DFT results

Ga3Nb3N8 [Pm], Sn substituting for Ga (site 2 of 3), 1 in 6 by r²SCAN (remark: doubtful: it includes the strain energy of another functional's geometry) -> energy of substitution 1.7 eV
4H-SiC [P63mc], Sb substituting for Si (site 1 of 2), 1 in 16 by optB88-vdW (remark: doubtful: it includes the strain energy of another functional's geometry) -> energy of substitution 5.1 eV
orthorhombic ordered CsCl<sub>0.75</sub>Br<sub>0.25</sub> [Pmmm], tellurium on the bromine site, 1 in 4 by DFT-LDA -> energy of substitution 3.7 eV
KY2CuS4 [Cmcm], Pb substituting for Cu, 1 in 4 by GGA-PBEsol (remark: doubtful) -> energy of substitution 3.1 eV
tetragonal As<sub>3</sub>Cd<sub>4</sub>Cs [P4/mmm], barium on the cesium site, 1 in 4 by GGA-PBE (remark: doubtful: it includes the strain energy of another functional's geometry) -> energy of substitution -0.4 eV
Sc4GeTe7 [P-3m1], Sb substituting for Te (site 4 of 4), 1 in 21 by DFT-LDA (remark: doubtful: it includes the strain energy of another functional's geometry) -> energy of substitution 1.0 eV
orthorhombic Si<sub>8</sub>TaTi<sub>7</sub> [Pmmm], magnesium on the titanium site (site 5 of 5), 1 in 14 by GGA-PBE (remark: doubtful: it includes the strain energy of another functional's geometry) -> energy of substitution 1.7 eV
cubic Al [Fm-3m], substitutional tin, 1 in 27 by GGA-PBE (remark: doubtful) -> energy of substitution 1.0 eV
HfOs2 [P63/mmc], Ta substituting for Hf, 1 in 12 by MACE-MPA-0 (machine-learned potential) -> energy of substitution 0.9 eV
monoclinic SSeSn [Cm], phosphorus on the selenium site (site 4 of 4), 1 in 8 by PET-OMat-S (machine-learned potential) (remark: doubtful: it includes the strain energy of another functional's geometry) -> energy of substitution 1.8 eV
VMoN2 [P-6m2], Sb substituting for Mo, 1 in 8 by MACE-MPA-0 (machine-learned potential) -> energy of substitution 5.1 eV
GaAl5As6 [Pmm2], S substituting for As (site 3 of 4), 1 in 24 by r²SCAN (remark: doubtful) -> energy of substitution 0.4 eV